| Crystal | Symmetry | System | Theory | QTAIM charge of the Be atom with the defect in the -1 charge state [e] |
|---|---|---|---|---|
| AlAs4In3 | P-43m | point defect Be_{Al}, ordered phase of the alloy | r²SCAN+rVV10 | 1.58 |